{"formula": "MnP-type PdGe", "case": "(010) biaxial strain, ε = -1%", "xc": "optB88-vdW", "density of states within about 0.2 eV of the Fermi energy [states/eV per atom]": 0.279}
{"formula": "1T-PtTe2", "case": "ε_[0001] = +2%, uniaxial", "xc": "LDA", "density of states within about 0.2 eV of the Fermi energy [states/eV per atom]": 0.429, "mean Fermi speed [10⁵ m/s]": 5.477}